Calculated properties

When a Ga atom (bonded to 4 O; 3.15 Å from the defect) at an O vacancy holding one H (charge -1; as H on metal; the missing O was bonded to 2 In, 1 Ga and 1 Zn; nearest metals In at 2.0 Å, In at 2.2 Å, Zn at 2.5 Å, Ga at 3.0 Å and Zn at 3.1 Å) in a-InGaZnO (In:Ga:Zn = 2:1:3) is calculated with r2SCAN meta-GGA (remark: not checked against measurements; a learned potential made the glass; metals trap two of the electrons, and in HSE06 such forms are almost never as stable as charge +1; without the cell's charged background, about 0.2 eV higher per unit of positive charge; with the core hole its sign may differ), the initial-state Ga 1s core-level binding energy shift relative to the Ga average in the defect-free film is 0.26 eV and the defect-induced initial-state shift in the Ga 1s binding energy of the same atom is 0.06 eV.

We ran r2SCAN meta-GGA on a Ga atom (bonded to 4 O; 3.81 Å from the defect) at an O vacancy holding one H (charge +1; as H on metal; the missing O was bonded to 1 Ga and 3 Zn; nearest metals Zn at 1.8 Å, Zn at 1.8 Å, Zn at 2.2 Å, Ga at 2.7 Å and Zn at 3.3 Å) in a-InGaZnO (In:Ga:Zn = 1:1:2) (remark: not checked against measurements; a learned potential made the glass; without the cell's charged background, about 0.2 eV higher per unit of positive charge; with the core hole its sign may differ) and found that its initial-state Ga 1s core-level binding energy shift relative to the Ga average in the defect-free film is 0.06 eV and its defect-induced initial-state shift in the Ga 1s binding energy of the same atom is 0.08 eV.

When a Ga atom (bonded to 4 O; to 5 O without the defect; 2.13 Å from the defect) at an O vacancy (charge +2; the missing O was bonded to 3 Ga; nearest metals Ga at 2.0 Å, Ga at 2.1 Å, Ga at 2.2 Å, In at 3.2 Å and Ga at 3.7 Å) in amorphous ternary oxide containing indium and gallium in a mole ratio of 1 to 2 is calculated with r2SCAN meta-GGA (remark: not checked against measurements; a learned potential made the glass; includes a lasting rearrangement of the glass; without the cell's charged background, about 0.2 eV higher per unit of positive charge; with the core hole its sign may differ), the initial-state Ga 1s core-level binding energy shift relative to the Ga average in the defect-free film is 0.47 eV and the defect-induced initial-state shift in the Ga 1s binding energy of the same atom is 0.60 eV.

When a Ga atom (neighbours O at 1.81, 1.84, 1.87 and 1.89 Å; nearest metal Ga at 3.09 Å) in amorphous Ga-Zn oxide (Ga:Zn = 2:1) (defect-free, quenched sample 7) is calculated with r2SCAN meta-GGA (remark: not checked against measurements; a learned potential made the glass), the initial-state Ga 1s core-level binding energy shift relative to the Ga average in the defect-free film is 0.05 eV.

We ran r2SCAN meta-GGA on a Ga atom (bonded to 4 O; 3.90 Å from the defect) at interstitial H (charge -1; as a hydroxyl; nearest metals Ga at 2.6 Å, Ga at 2.6 Å, In at 2.6 Å, Ga at 2.6 Å and In at 2.7 Å) in a-InGaZnO (In:Ga:Zn = 3:2:1) (remark: not checked against measurements; a learned potential made the glass; it may ionize in a larger cell; metals trap two of the electrons, and in HSE06 such forms are almost never as stable as charge +1; without the cell's charged background, about 0.2 eV higher per unit of positive charge; with the core hole its sign may differ) and found that its initial-state Ga 1s core-level binding energy shift relative to the Ga average in the defect-free film is 0.20 eV and its defect-induced initial-state shift in the Ga 1s binding energy of the same atom is 0.04 eV.

We ran r2SCAN meta-GGA on a Ga atom (bonded to 5 O; 2.40 Å from the defect) at interstitial H (charge -1; as a hydroxyl; nearest metals Ga at 2.4 Å, Ga at 2.5 Å, In at 2.6 Å, Ga at 2.7 Å and In at 2.9 Å) in amorphous In-Ga-Zn oxide (In:Ga:Zn = 2:3:1) (remark: not checked against measurements; a learned potential made the glass; it may ionize in a larger cell; metals trap two of the electrons, and in HSE06 such forms are almost never as stable as charge +1; without the cell's charged background, about 0.2 eV higher per unit of positive charge; with the core hole its sign may differ) and found that its initial-state Ga 1s core-level binding energy shift relative to the Ga average in the defect-free film is 0.19 eV and its defect-induced initial-state shift in the Ga 1s binding energy of the same atom is 0.39 eV.

We ran r2SCAN meta-GGA on a Ga atom (bonded to 5 O; 2.61 Å from the defect) at interstitial H (charge -1; as a hydroxyl; nearest metals Ga at 2.6 Å, Ga at 2.7 Å, Ga at 2.8 Å, Ga at 2.9 Å and Ga at 3.0 Å) in amorphous ternary oxide containing indium and gallium in a mole ratio of 1 to 5 (remark: not checked against measurements; a learned potential made the glass; metals trap two of the electrons, and in HSE06 such forms are almost never as stable as charge +1; includes a lasting rearrangement of the glass; without the cell's charged background, about 0.2 eV higher per unit of positive charge; with the core hole its sign may differ) and found that its initial-state Ga 1s core-level binding energy shift relative to the Ga average in the defect-free film is -0.17 eV and its defect-induced initial-state shift in the Ga 1s binding energy of the same atom is -0.10 eV.

When a Ga atom (bonded to 5 O; 3.51 Å from the defect) at interstitial H (charge +1; as a hydroxyl; nearest metals Ga at 2.4 Å, Ga at 2.5 Å, Ga at 2.5 Å, Ga at 2.6 Å and Ga at 3.0 Å) in amorphous Ga2O3 is calculated with r2SCAN meta-GGA (remark: not checked against measurements; a learned potential made the glass; without the cell's charged background, about 0.2 eV higher per unit of positive charge; with the core hole its sign may differ), the initial-state Ga 1s core-level binding energy shift relative to the Ga average in the defect-free film is 0.24 eV and the defect-induced initial-state shift in the Ga 1s binding energy of the same atom is 0.06 eV.

When a Ga atom (bonded to 4 O; 2.46 Å from the defect) at interstitial H (charge -1; as H on metal; nearest metals Zn at 1.6 Å, Zn at 2.0 Å, Zn at 2.4 Å, Ga at 2.5 Å and Ga at 2.9 Å) in amorphous Ga-Zn oxide (Ga:Zn = 1:2) is calculated with r2SCAN meta-GGA (remark: not checked against measurements; a learned potential made the glass; usually not the lowest form at this charge; includes a lasting rearrangement of the glass; without the cell's charged background, about 0.2 eV higher per unit of positive charge; with the core hole its sign may differ), the initial-state Ga 1s core-level binding energy shift relative to the Ga average in the defect-free film is -0.10 eV and the defect-induced initial-state shift in the Ga 1s binding energy of the same atom is -0.22 eV.

When a Ga atom (bonded to 4 O; 2.31 Å from the defect) at interstitial H (charge +1; as a hydroxyl; nearest metals Ga at 2.3 Å, Ga at 2.5 Å, Zn at 2.6 Å, Ga at 2.6 Å and Zn at 3.1 Å) in amorphous ternary oxide containing gallium and zinc in a mole ratio of 5 to 1 is calculated with r2SCAN meta-GGA (remark: not checked against measurements; a learned potential made the glass; without the cell's charged background, about 0.2 eV higher per unit of positive charge; with the core hole its sign may differ), the initial-state Ga 1s core-level binding energy shift relative to the Ga average in the defect-free film is 0.18 eV and the defect-induced initial-state shift in the Ga 1s binding energy of the same atom is 0.19 eV.

When a Ga atom (neighbours O at 1.80, 1.85, 1.85 and 1.91 Å; nearest metal Zn at 2.85 Å; 2.08 Å from the defect) at an O vacancy (charge +2; the missing O was bonded to 3 Ga and 1 Zn; nearest metals Ga at 2.1 Å, Ga at 2.3 Å, Ga at 2.3 Å, Zn at 2.4 Å and Ga at 3.0 Å) in amorphous In-Ga-Zn oxide (In:Ga:Zn = 1:3:2) is calculated with r2SCAN meta-GGA (remark: not checked against measurements; a learned potential made the glass; without the cell's charged background, about 0.2 eV higher per unit of positive charge; with the core hole its sign may differ), the initial-state Ga 1s core-level binding energy shift relative to the Ga average in the defect-free film is 0.77 eV and the defect-induced initial-state shift in the Ga 1s binding energy of the same atom is 0.70 eV.

We ran r2SCAN meta-GGA on a Ga atom (bonded to 6 O; to 5 O without the defect; 3.81 Å from the defect) at interstitial H (charge -1; as H on metal; nearest metals In at 1.7 Å, Ga at 2.6 Å, In at 2.8 Å, In at 3.0 Å and In at 3.4 Å) in amorphous In-Ga oxide (In:Ga = 2:1) (remark: not checked against measurements; a learned potential made the glass; usually not the lowest form at this charge; includes a lasting rearrangement of the glass; without the cell's charged background, about 0.2 eV higher per unit of positive charge; with the core hole its sign may differ) and found that its initial-state Ga 1s core-level binding energy shift relative to the Ga average in the defect-free film is -0.21 eV and its defect-induced initial-state shift in the Ga 1s binding energy of the same atom is -0.11 eV.